First-principles data

ZnAg2SiO4 (Pc) by r2SCAN with spin–orbit coupling → energy separation of the spin-split valence bands 93 meV, conduction-band spin splitting 0.00 meV